Simulation summary

compound	space group	functional	remark	energy relative to the I212121 order [meV/atom]
GeSSe	Pc	HSE06+D3(BJ)	doubtful: it includes the strain energy of another functional's geometry	0.561
ordered Sn0.125Si0.375Ge0.5	P-4m2	r2SCAN	-	7.077
SnSSe	Pc	MACE-MPA-0 (machine-learned potential)	-	-0.478
CuGaSTe	Pmm2	PET-MAD-S 1.6 (machine-learned potential)	-	8.329